{"compound": "AgGaTe2", "space_group": "I-42d", "system": "(101) surface", "method": "r²SCAN", "surface formation energy [J/m2]": 0.31}